Task: estimate the r2SCAN meta-GGA result for AlB₅O in C2/m, no. 12.
Answer: mean atomic volume 8.6 Å³ per atom